First-principles data

Calculations on kolbeckite (ScPO4·2H2O) with r2SCAN meta-GGA yield an electrons per atom (filled shells, O 2p) of 5.0 and a band centre from the valence band top (filled shells, O 2p) of -2.73 eV. With r2SCAN meta-GGA, we obtain for K3RaCu7S6 (potassium radium copper sulfide) (C2/m) an electrons per atom (filled shells, K 3p) of 6.0, a band centre from the valence band top (filled shells, K 3p) of -14.46 eV, an electrons per atom (filled shells, Cu 3d) of 9.7, a band centre from the valence band top (filled shells, Cu 3d) of -2.44 eV, an electrons per atom (filled shells, S 3p) of 5.1 and a band centre from the valence band top (filled shells, S 3p) of -3.51 eV. With r2SCAN meta-GGA, we obtain for GdCo4B4 (gadolinium cobalt boride) (P4_2/nmc) an electrons per atom (filled shells, Gd 5d) of 2.3, a band centre from the Fermi level (filled shells, Gd 5d) of -3.87 eV, an electrons per atom (filled shells, Gd 4f) of 7.1, a band centre from the Fermi level (filled shells, Gd 4f) of -4.26 eV, an electrons per atom (filled shells, Co 3d) of 7.8 and a band centre from the Fermi level (filled shells, Co 3d) of -2.46 eV. Calculations on CsTl2Mn3Cl9 (cesium thallium manganese chloride) (R-3m) with r²SCAN+U+rVV10 yield an electrons per atom (filled shells, Cs 5p) of 6.0, a band centre from the valence band top (filled shells, Cs 5p) of -6.67 eV, an electrons per atom (filled shells, Tl 6s) of 2.0, a band centre from the valence band top (filled shells, Tl 6s) of -3.66 eV, an electrons per atom (filled shells, Tl 6p) of 0.6 and an electrons per atom (filled shells, Mn 3d) of 5.2. With r2SCAN meta-GGA, we obtain for LaCoHf2N4 (Cmcm) an electrons per atom (filled shells, Hf 5d) of 2.1, a band centre from the Fermi level (filled shells, Hf 5d) of -4.36 eV, an electrons per atom (filled shells, N 2p) of 4.1 and a band centre from the Fermi level (filled shells, N 2p) of -4.33 eV. With r2SCAN meta-GGA, we obtain for Ni12Pt2Ge7 (P-6) an electrons per atom (filled shells, Ni 3d) of 8.9, a band centre from the Fermi level (filled shells, Ni 3d) of -1.93 eV, an electrons per atom (filled shells, Pt 5d) of 9.1, a band centre from the Fermi level (filled shells, Pt 5d) of -3.50 eV, an electrons per atom (filled shells, Ge 4s) of 1.4 and a band centre from the Fermi level (filled shells, Ge 4s) of -9.83 eV. Calculations on Ce1 La1 Li2 O2 Se2 (P4mm) with r2SCAN meta-GGA yield an electrons per atom (filled shells, Ce 4f) of 1.2, a band centre from the valence band top (filled shells, Ce 4f) of -0.50 eV, an electrons per atom (filled shells, O 2p) of 4.7, a band centre from the valence band top (filled shells, O 2p) of -4.68 eV, an electrons per atom (filled shells, Se 4p) of 5.1 and a band centre from the valence band top (filled shells, Se 4p) of -3.47 eV. Calculations on Ge1 Mn1 O4 (Cmmm) with r²SCAN+U yield an electrons per atom (filled shells, Mn 3d) of 4.8, a band centre from the valence band top (filled shells, Mn 3d) of -4.41 eV, an electrons per atom (filled shells, Ge 4s) of 0.6, a band centre from the valence band top (filled shells, Ge 4s) of -8.45 eV, an electrons per atom (filled shells, Ge 4p) of 0.9 and a band centre from the valence band top (filled shells, Ge 4p) of -5.36 eV. With r2SCAN meta-GGA, we obtain for the Tb-Ni-Al compound TbNiAl (P-62m) an electrons per atom (filled shells, Tb 5d) of 2.3, a band centre from the Fermi level (filled shells, Tb 5d) of -2.26 eV, an electrons per atom (filled shells, Ni 3d) of 8.9, a band centre from the Fermi level (filled shells, Ni 3d) of -1.94 eV, an electrons per atom (filled shells, Al 3p) of 2.3 and a band centre from the Fermi level (filled shells, Al 3p) of -2.64 eV. With r2SCAN meta-GGA, we obtain for the Tm-Zn-Sn compound TmZnSn2 (P4/nmm) an electrons per atom (filled shells, Sn 5p) of 2.9 and a band centre from the Fermi level (filled shells, Sn 5p) of -2.89 eV. With r2SCAN meta-GGA, we obtain for Mg2Co5P3 (magnesium cobalt phosphide) (Cmc2_1) an electrons per atom (filled shells, Co 3d) of 8.0, a band centre from the Fermi level (filled shells, Co 3d) of -2.16 eV, an electrons per atom (filled shells, P 3p) of 4.0 and a band centre from the Fermi level (filled shells, P 3p) of -5.46 eV. With r2SCAN meta-GGA, we obtain for the Y-Ni-Pt-Pb compound Y3NiPt2Pb3 (P-62m) an electrons per atom (filled shells, Pb 6s) of 1.5, a band centre from the Fermi level (filled shells, Pb 6s) of -9.23 eV, an electrons per atom (filled shells, Pb 6p) of 2.9 and a band centre from the Fermi level (filled shells, Pb 6p) of -3.03 eV. With r2SCAN meta-GGA, we obtain for Ca2BiInO6 (calcium bismuth indium oxide) (P2_1/c) an electrons per atom (filled shells, Bi 6s) of 1.0, a band centre from the valence band top (filled shells, Bi 6s) of -8.20 eV, an electrons per atom (filled shells, Bi 6p) of 1.1, a band centre from the valence band top (filled shells, Bi 6p) of -3.50 eV, an electrons per atom (filled shells, In 5s) of 0.6 and a band centre from the valence band top (filled shells, In 5s) of -5.08 eV. With r²SCAN+rVV10, we obtain for the Sr-Ni compound Sr3Ni (Cmcm) an electrons per atom (filled shells, Ni 3d) of 9.2 and a band centre from the Fermi level (filled shells, Ni 3d) of -1.22 eV. With r2SCAN meta-GGA, we obtain for the Hf-Ni-Rh-Al compound Hf3Ni2RhAl3 (P-62m) an electrons per atom (filled shells, Al 3p) of 2.4 and a band centre from the Fermi level (filled shells, Al 3p) of -3.12 eV. With r2SCAN meta-GGA, we obtain for K3ClF6 (P21/c) an electrons per atom (filled shells, K 3p) of 6.0, a band centre from the valence band top (filled shells, K 3p) of -10.19 eV, an electrons per atom (filled shells, Cl 3p) of 3.5, a band centre from the valence band top (filled shells, Cl 3p) of -5.45 eV, an electrons per atom (filled shells, F 2p) of 5.6 and a band centre from the valence band top (filled shells, F 2p) of -2.23 eV. With r2SCAN meta-GGA, we obtain for the Cr-Pd-Au compound CrPd5Au6 (Immm) an electrons per atom (filled shells, Cr 3d) of 4.9, a band centre from the Fermi level (filled shells, Cr 3d) of -1.44 eV, an electrons per atom (filled shells, Pd 4d) of 9.4, a band centre from the Fermi level (filled shells, Pd 4d) of -2.13 eV, an electrons per atom (filled shells, Au 5d) of 9.7 and a band centre from the Fermi level (filled shells, Au 5d) of -4.23 eV. With r2SCAN meta-GGA, we obtain for Ti2Pd2AlSb (titanium palladium aluminum antimonide) (I-42d) an electrons per atom (filled shells, Sb 5s) of 1.6, a band centre from the valence band top (filled shells, Sb 5s) of -9.96 eV, an electrons per atom (filled shells, Sb 5p) of 3.7 and a band centre from the valence band top (filled shells, Sb 5p) of -3.35 eV. Calculations on CeMnBr6 (cerium manganese bromide) (P-31m) with r²SCAN+U+rVV10 yield an electrons per atom (filled shells, Ce 5d) of 2.0, an electrons per atom (filled shells, Ce 4f) of 1.0, a band centre from the valence band top (filled shells, Ce 4f) of -1.05 eV, an electrons per atom (filled shells, Mn 3d) of 5.2, a band centre from the valence band top (filled shells, Mn 3d) of -3.20 eV and an electrons per atom (filled shells, Br 4p) of 5.3. Calculations on quadruple perovskite EuCu3Mn4O12 with r²SCAN+U yield an electrons per atom (filled shells, Mn 3d) of 4.8, a band centre from the Fermi level (filled shells, Mn 3d) of -5.00 eV, an electrons per atom (filled shells, O 2p) of 5.0 and a band centre from the Fermi level (filled shells, O 2p) of -4.13 eV. With r²SCAN+rVV10, we obtain for C18H15IO2S (P2_1) an electrons per atom (filled shells, C 2p) of 2.8, a band centre from the valence band top (filled shells, C 2p) of -4.96 eV, an electrons per atom (filled shells, H 1s) of 0.7, a band centre from the valence band top (filled shells, H 1s) of -5.74 eV, an electrons per atom (filled shells, O 2p) of 4.4 and a band centre from the valence band top (filled shells, O 2p) of -4.19 eV. With r2SCAN meta-GGA, we obtain for Bi2SiO5 (Cmc21) an electrons per atom (filled shells, O 2p) of 5.1 and a band centre from the valence band top (filled shells, O 2p) of -2.73 eV. With r2SCAN meta-GGA, we obtain for the Sc-Ru-Zn compound Sc6Ru5Zn (Immm) an electrons per atom (filled shells, Sc 3d) of 1.9, a band centre from the Fermi level (filled shells, Sc 3d) of -1.83 eV, an electrons per atom (filled shells, Ru 4d) of 7.6, a band centre from the Fermi level (filled shells, Ru 4d) of -1.76 eV, an electrons per atom (filled shells, Zn 3d) of 9.9 and a band centre from the Fermi level (filled shells, Zn 3d) of -7.27 eV. With r²SCAN+U, we obtain for NaInNpCl6 (sodium indium neptunium chloride) (P-31c) an electrons per atom (filled shells, Cl 3p) of 5.4 and a band centre from the valence band top (filled shells, Cl 3p) of -2.55 eV.